With BEEF-vdW, we obtain for orthorhombic CaMn<sub>2</sub>O<sub>5</sub> [Pmmn, No. 59] (remark: not the ground state; doubtful: it includes the strain energy of another functional's geometry) a formation energy from the elements of -1.99 eV/atom.

With SevenNet-0 (machine-learned potential), we obtain for rhombohedral CoAgSn<sub>6</sub> [R-3, No. 148] a formation energy from the elements of -0.03 eV/atom.

With DFT-PBEsol, we obtain for orthorhombic In<sub>4</sub>Sb<sub>3</sub>Se [Cmmm, No. 65] a formation energy from the elements of -0.11 eV/atom.

Calculations on tetragonal Y<sub>4</sub>InS<sub>3</sub> [I4/mmm, No. 139] with PET-OMat-S (machine-learned potential) yield a formation energy from the elements of -1.56 eV/atom.

With vdW-DF-cx, we obtain for orthorhombic NaLi<sub>3</sub>ZrSe<sub>2</sub>S<sub>2</sub> [Cmm2, No. 35] a formation energy from the elements of -1.35 eV/atom.

With rev-vdW-DF2, we obtain for Y3ScGa4O12 [Pm] (remark: doubtful: it includes the strain energy of another functional's geometry) a formation energy from the elements of -2.92 eV/atom.

Calculations on monoclinic Al<sub>2</sub>TaC<sub>2</sub> [C2/c, No. 15] with DFT-PBEsol yield a formation energy from the elements of 0.03 eV/atom.

With r2SCAN+D3(BJ), we obtain for monoclinic C<sub>5</sub>H<sub>2</sub>BrI<sub>2</sub>N [P2<sub>1</sub>/c, No. 14] a formation energy from the elements of 0.06 eV/atom.

Calculations on monoclinic SbTeSe<sub>4</sub> [C2/c, No. 15] with PET-MAD-S 1.6 (machine-learned potential) (remark: doubtful: it includes the strain energy of another functional's geometry) yield a formation energy from the elements of -0.11 eV/atom.

With MS2, we obtain for BaSrIr2O6 [P3m1] (remark: doubtful: it includes the strain energy of another functional's geometry) a formation energy from the elements of -1.71 eV/atom.

Calculations on trigonal Pb<sub>4</sub>Sn<sub>2</sub>S<sub>3</sub>Te<sub>3</sub> [P3m1, No. 156] with DFT (r2SCAN) yield a formation energy from the elements of -0.49 eV/atom.

With DFT-PBEsol, we obtain for tetragonal Mn<sub>3</sub>FePt<sub>4</sub> [P4/mmm, No. 123] (remark: not the ground state) a formation energy from the elements of -0.22 eV/atom.

Calculations on P9Se4S2 [P-1] with DFT-PBEsol yield a formation energy from the elements of -0.01 eV/atom.

Calculations on orthorhombic CaCu<sub>5</sub>AlGa [Cmcm, No. 63] with DFT (r2SCAN) yield a formation energy from the elements of -0.04 eV/atom.

Calculations on tetragonal ZrNbCr<sub>2</sub>Ge<sub>2</sub> [P4mm, No. 99] with PET-OMat-S (machine-learned potential) yield a formation energy from the elements of -0.37 eV/atom.

Calculations on W3MoN4 [Fdd2] with PET-OMAD-S (machine-learned potential) yield a formation energy from the elements of -0.36 eV/atom.

With DFT-PBEsol, we obtain for Y2CoPt3Si4 [P-4m2] a formation energy from the elements of -1.08 eV/atom.

Calculations on Re2SSe3 [P3m1] with rev-vdW-DF2 (remark: doubtful: it relaxed to a cell whose proportions differ from the given one's by over 8%) yield a formation energy from the elements of -0.17 eV/atom.

With BEEF-vdW, we obtain for Nb4MgC2As [P-6m2] a formation energy from the elements of -0.49 eV/atom.

With DFT (r2SCAN), we obtain for orthorhombic PbCu<sub>2</sub>O<sub>3</sub> [Cmmm, No. 65] a formation energy from the elements of -0.78 eV/atom.

Calculations on CrFe5Pd2 [I4/mmm] with PET-OMat-S (machine-learned potential) yield a formation energy from the elements of 0.06 eV/atom.

Calculations on Sn3GeTe4 [P2/c] with PET-OMat-S (machine-learned potential) yield a formation energy from the elements of -0.24 eV/atom.

With DFT (r2SCAN), we obtain for cubic Cs<sub>2</sub>SiH<sub>6</sub> [Fm-3m, No. 225] a formation energy from the elements of -0.28 eV/atom.

With DFT-PBEsol, we obtain for Mg2NiS4 [Imma] a formation energy from the elements of -0.76 eV/atom.